{"formula": "o-hafnium dioxide", "sg": "Pca2_1, #29", "case": "native O interstitial, charge +1, spin 1/2, about C1 symmetry, nucleus: O with 3 Hf at 2.04 to 2.17 Å, 2.43 Å from the atom with the most spin", "xc": "HSE06", "remark": "this charge is never the stable one; the electron may be partly the host's own", "¹⁷O HFC principal value A_ii (lowest in magnitude) [MHz]": 2.38, "¹⁷O HFC principal value A_ii (second largest in magnitude) [MHz]": 2.73, "largest-magnitude principal value of the ¹⁷O hyperfine tensor [MHz]": -21.9, "core contribution to the ¹⁷O Fermi contact term [MHz]": 6.62}
{"formula": "low quartz (silicon dioxide)", "case": "Ir at the Si position, charge +2, spin 1/2, about C2 symmetry, nucleus: O with 2 Si at 1.59 to 1.64 Å, 3.47 Å from the atom with the most spin, mean of 2 alike", "xc": "HSE06", "¹⁷O HFC principal value A_ii (lowest in magnitude) [MHz]": 0.02, "¹⁷O HFC principal value A_ii (second largest in magnitude) [MHz]": 0.16, "largest-magnitude principal value of the ¹⁷O hyperfine tensor [MHz]": -2.48, "core contribution to the ¹⁷O Fermi contact term [MHz]": 0.57}
{"formula": "InGaZnO4", "sg": "P2/m", "case": "interstitial F, Ga and Zn ordered in rows, charge +2, spin 3/2, about Cs symmetry, nucleus: O with 2 Ga at 1.84 to 2.09 Å and 1 Zn at 2.24 Å, 5.75 Å from the atom with the most spin, mean of 2 alike", "xc": "HSE06", "¹⁷O HFC principal value A_ii (lowest in magnitude) [MHz]": 14.3, "¹⁷O HFC principal value A_ii (second largest in magnitude) [MHz]": 14.6, "largest-magnitude principal value of the ¹⁷O hyperfine tensor [MHz]": -78.1, "core contribution to the ¹⁷O Fermi contact term [MHz]": 26.8}
{"formula": "α-Al2O3", "sg": "R-3c", "case": "interstitial O next to interstitial O, charge +1, spin 1/2, about C1 symmetry, nucleus: O with 1 O at 1.39 Å and 2 Al at 1.80 to 1.83 Å, part of the defect, 2.14 Å from the atom with the most spin", "xc": "HSE06", "¹⁷O HFC principal value A_ii (lowest in magnitude) [MHz]": 6.11, "¹⁷O HFC principal value A_ii (second largest in magnitude) [MHz]": 9.67, "largest-magnitude principal value of the ¹⁷O hyperfine tensor [MHz]": -21.3, "core contribution to the ¹⁷O Fermi contact term [MHz]": 9.00}